Calculated properties

| Formula | Case | Method | Remark | Cl 2p3/2 core-level shift with respect to Hf-bound Cl in gaseous HfCl4 [eV] |
|---|---|---|---|---|
| fluorinated wurtzite ZnO(10-10), with 11.9 F per nm² | Cl atom (in Cl3Hf; bonded to Hf) of reacted HfCl4 (split into Cl3Hf (on F, O and Zn) and Cl (on Zn)), coverage 0.75 per nm² | HSE06 ΔSCF on r2SCAN+rVV10 geometries | not checked against measurements; the surface is metastable, as it has a lower form; other products may be lower | -0.91 |